Ca1 Mn5 O7 (P2_1/m)
functional: r2SCAN+U
largest spin magnetic moment in an atom-centered sphere: 4.14 μB
energy difference E_non-AM − E_AM between the most stable non-altermagnetic and altermagnetic orders: -16 meV per magnetic atom

Ba(ClO3)2 (barium chlorate) (Fdd2)
functional: DFT-r2SCAN
rms atomic displacement of barium per Cartesian direction at 298 K: 0.114 Å
rms atomic displacement of chlorine per Cartesian direction at 298 K: 0.140 Å
rms atomic displacement of oxygen per Cartesian direction at 298 K: 0.183 Å

Fm-3m Na2O(110)/Pbca ZnAs(010) junction
functional: r2SCAN+rVV10 with HSE06 band edges
hole barrier from the film into the substrate: -1.80 eV
electron barrier from the substrate into the film: 0.89 eV

BaEuCu2Se2F2 (P4mm)
functional: r2SCAN+U
paramagnetic Curie–Weiss temperature: -1.2 K

Sr2AlNbO6 (strontium aluminum niobate) (Fm-3m), substitutional W impurity at the Nb site
functional: r2SCAN with HSE06 band edges
remark: further charges may be stable
(+/0) level relative to the valence band maximum: 3.78 eV
(+/0) level's depth below the conduction band minimum: 0.74 eV
(0/-) level relative to the valence band maximum: 4.18 eV
(0/-) level's depth below the conduction band minimum: 0.33 eV

monolayer PtSe2 on Ag(111)
functional: r2SCAN+rVV10
vacuum-level shift ΔE_vac upon sheet adsorption: 0.244 eV

Cr1 Mo1 Se4 (P-6m2)
functional: r2SCAN+rVV10
rms atomic displacement of chromium per Cartesian direction at 0 K: 0.042 Å
rms atomic displacement of molybdenum per Cartesian direction at 0 K: 0.032 Å
rms atomic displacement of selenium per Cartesian direction at 0 K: 0.039 Å

Ga2 Ir2 Sc1 (P4/mbm), 193Ir Mössbauer spectrum
functional: DFT-r2SCAN
QS(Ir): -2.86 mm/s
Ir-site V_zz: -18.4 ×10²¹ V/m²
iridium electric field gradient (EFG) asymmetry parameter: 0.24

As2 Ni1 O1 (C2/m)
functional: DFT-r2SCAN
⟨V_Bader⟩(Ni): 10.2 Å^3
⟨V_Bader⟩(As): 22.1 Å^3
⟨V_Bader⟩(O): 12.7 Å^3

CoGaRhO4 (P4122)
functional: DFT-HSE06
computed smallest valence-to-conduction band separation at the same k-point: 2.73 eV

Ba1 Ir1 Sr3 (Cmcm)
functional: r2SCAN+rVV10
Ba-site V_zz: 2.32 ×10²¹ V/m²
barium electric field gradient (EFG) asymmetry parameter: 0.25
Ba quadrupolar coupling constant C_Q (absolute value): 13.2 MHz
highest nuclear quadrupole resonance frequency of barium: 6.68 MHz
Ir-site V_zz: 10.4 ×10²¹ V/m²
iridium electric field gradient (EFG) asymmetry parameter: 0.95

MgCoIn (Pmmm)
functional: DFT-r2SCAN
Néel point: 1130 K
fastest spin-wave speed: 340 km s⁻¹
velocity of the slowest spin waves: 240 km s⁻¹

Au3 Cu2 Zn3 (P-62m), 197Au Mössbauer spectrum
functional: DFT-r2SCAN
QS(Au): 2.09 mm/s
Au-site V_zz: 18.7 ×10²¹ V/m²
gold electric field gradient (EFG) asymmetry parameter: 0.58

Cu2 Li3 O6 Pt1 (C2/m)
functional: DFT-HSE06
max. abs. magnetic moment per Cu atom (within atomic spheres): 1.00 μB
max. abs. magnetic moment per O atom (within atomic spheres): 0.24 μB

BiClTe/In2Se3-oct vdW heterojunction
functional: r2SCAN+rVV10 with HSE06 band edges
remark: this method failed a lab check: barrier for holes
hole barrier from the bottom layer into the top layer: -0.884 eV

Sr2Au2BiP (P-6m2)
functional: r2SCAN+rVV10
Bi quadrupolar coupling constant C_Q (absolute value): 374 MHz
highest nuclear quadrupole resonance frequency of bismuth: 62.3 MHz

IrPtCu2 (R-3m)
functional: DFT-r2SCAN
Ir-site V_zz: 5.32 ×10²¹ V/m²
iridium electric field gradient (EFG) asymmetry parameter: 0.00
Ir quadrupolar coupling constant C_Q (absolute value): 105 MHz
highest nuclear quadrupole resonance frequency of iridium: 52.5 MHz
Pt-site V_zz: 1.77 ×10²¹ V/m²
platinum electric field gradient (EFG) asymmetry parameter: 0.00

Ni3AuP8 (R-3)
functional: DFT-r2SCAN
Au quadrupolar coupling constant C_Q (absolute value): 11.8 MHz
highest nuclear quadrupole resonance frequency of gold: 5.90 MHz

Ba1 Ni2 S4 (P2_1/m), hole carriers
functional: HSE06 + spin-orbit coupling
thermopower S with 1e+18 carriers/cm³ at 900 K: 761 uV/K
thermopower S with 1e+19 carriers/cm³ at 900 K: 562 uV/K
thermopower S with 1e+20 carriers/cm³ at 900 K: 365 uV/K
thermopower S with 1e+21 carriers/cm³ at 900 K: 177 uV/K

Cs2HgNpCl6 (Pmmn)
functional: r2SCAN+rVV10
Hg-site V_zz: 3.91 ×10²¹ V/m²
mercury electric field gradient (EFG) asymmetry parameter: 0.90

Ba5 Bi2 P1 (Pnma)
functional: r2SCAN+rVV10
volume: 41 Å3/atom

Al2 Cu2 S1 Se3 (C2)
functional: DFT-r2SCAN
m_pol (holes): 0.89 m₀

Br1 O1 Pa1 (P2/m)
functional: r2SCAN+rVV10
ΔH_f: -2.7 eV/atom

RbNaAuAs (P21/m), 197Au Mössbauer spectrum
functional: r2SCAN+rVV10
QS(Au): -5.29 mm/s
Au-site V_zz: -48.0 ×10²¹ V/m²
gold electric field gradient (EFG) asymmetry parameter: 0.49